Task: estimate the vdW-DF3-opt2 result for Al$_{4}$Sb$_{3}$As (R-3m).
Answer: density of states within about 0.2 eV of the Fermi energy 0.435 states/eV per atom

Q: What does SevenNet-l3i5 (machine-learned potential) give for ScAl3N4 (P3m1) (-3% biaxial strain in the (0001) plane, other dimensions held)?
A: The strain energy per atom is 29.26 meV per atom and the direction-averaged in-plane stress σ$_{ip}$ (positive for tension) is -14.21 GPa.